Calculated properties

r²SCAN+rVV10 predicts that AlSnS2 [C2/c] has a mean Bader basin volume (Al) of 5.1 Å³, a mean Bader basin volume (Sn) of 30.0 Å³ and a mean Bader basin volume (S) of 31.2 Å³.

r2SCAN predicts that NaEuPd2Sn4 [Amm2] has a mean Bader basin volume (Na) of 9.6 Å³, a mean Bader basin volume (Eu) of 20.7 Å³, a mean Bader basin volume (Pd) of 23.3 Å³ and a mean Bader basin volume (Sn) of 27.5 Å³.

r²SCAN+U gives AgNi2AuO4 [P-6m2] a mean Bader basin volume (Ag) of 17.2 Å³, a mean Bader basin volume (Ni) of 7.8 Å³, a mean Bader basin volume (Au) of 17.8 Å³ and a mean Bader basin volume (O) of 10.4 Å³.

r2SCAN predicts that Ba3Au2 [R-3c] has a mean Bader basin volume (Ba) of 39.9 Å³ and a mean Bader basin volume (Au) of 50.7 Å³.

r²SCAN+rVV10 predicts that KYGeS3 [P2_1/m] has a mean Bader basin volume (K) of 21.4 Å³, a mean Bader basin volume (Y) of 14.2 Å³, a mean Bader basin volume (Ge) of 17.8 Å³ and a mean Bader basin volume (S) of 33.0 Å³.

r²SCAN+U+rVV10 predicts that RbMgTiBr6 [C2/c] has a mean Bader basin volume (Rb) of 29.3 Å³, a mean Bader basin volume (Mg) of 5.9 Å³, a mean Bader basin volume (Ti) of 10.4 Å³ and a mean Bader basin volume (Br) of 39.3 Å³.

r²SCAN+U+rVV10 gives KHgCo2Cl8 [P-1] a mean Bader basin volume (K) of 23.2 Å³, a mean Bader basin volume (Hg) of 19.4 Å³, a mean Bader basin volume (Co) of 12.1 Å³ and a mean Bader basin volume (Cl) of 29.4 Å³.

r2SCAN predicts that TiPdPtZn [I-4m2] has a mean Bader basin volume (Ti) of 9.4 Å³, a mean Bader basin volume (Pd) of 16.9 Å³, a mean Bader basin volume (Pt) of 20.4 Å³ and a mean Bader basin volume (Zn) of 11.7 Å³.